SiO2/Si0.75Ge0.25(001) strained to Si, O atom (bonded to 2 Si at 1.63 to 1.64 Å with an angle of 134°; 4.0 Å from the defect's centre; 2.5 Å into the amorphous SiO2 from the interface) at an O vacancy (charge 0; 5.6 Å into the amorphous SiO2 from the interface) in a stack by r2SCAN ΔSCF on HSE06 geometries (remark: atoms' shifts narrowly missed their lab check; one small model of the interface; the alloy is an ordered stand-in) → ΔEB(O 1s) relative to the same atom in the defect-free system 0.04 eV
low-density amorphous InGaZnO4 (5.24 g/cm³), O atom (neighbours Ga at 1.87 Å (which has 4 O), Zn at 2.02 Å (3 O), In at 2.06 Å (4 O); 2.64 Å from the defect) at an O vacancy holding one H (charge +1; as H on metal; the missing O was bonded to 2 Ga and 1 Zn; nearest metals Ga at 1.7 Å, Zn at 1.8 Å, Ga at 2.8 Å, Zn at 3.4 Å and Ga at 3.7 Å) by HSE06 ΔSCF on r2SCAN geometries (remark: not checked against measurements; a learned potential made the glass; the structure isn't a minimum in HSE06; includes a lasting rearrangement of the glass; without the cell's charged background, about 0.2 eV higher per unit of positive charge) → ΔEB(O 1s) with respect to the pristine-film O average 1.09 eV